First-principles data

We ran DFT-r2SCAN on YIr3 (Pm-3m) and found that its E_form is -0.4 eV per atom. When the (100) surface of Cu2BeSiTe4 (Pc) is calculated with r2SCAN+rVV10 (remark: may be polar), the γ_surf is 0.6 J/m2. We ran DFT-r2SCAN on CeNiZn (P-62m) and found that its modulus of rigidity is 32 GPa and its modulus of elasticity is 85 GPa. When the (021) surface of Hf22TaNbO24N16 (Pm) is calculated with DFT-r2SCAN, the γ_surf is 1.2 J/m2. We ran DFT-r2SCAN on the (100) surface of herzenbergite (SnS) and found that its γ_surf is 0.1 J/m2. When the (001) surface of InO(NO3) (P21/c) is calculated with r2SCAN+rVV10, the electron affinity Eea calculated with a semilocal XC functional is 6.12 eV and the ionisation potential from a semi-local functional is 8.93 eV. When the (20-1) surface of Ba15AgW7ReO40 (Cm) is calculated with DFT-r2SCAN, the γ_surf is 0.6 J/m2. When ZrSnS3 (R-3) is calculated with r2SCAN+rVV10, the E_form is -1.2 eV per atom. When the (001) surface of Ti2Ru4SnSi (P4/mmm) is calculated with DFT-r2SCAN (remark: may be polar), the γ_surf is 2.6 J/m2. We ran DFT-r2SCAN on YB3C3 (Pm-3n) and found that its modulus of rigidity is 186 GPa and its modulus of elasticity is 451 GPa. When LiY(CN2)2 (Pbcn) is calculated with r2SCAN+rVV10, the E_form is -0.9 eV per atom. We ran RPBE on the (001) surface of Ni11Pd6Au4 (C2/m) (remark: on (001), next to Au and Ni) and found that its final-state energy EFS for O2 dissociation (adjacent fragments, RPBE) is -0.02 eV.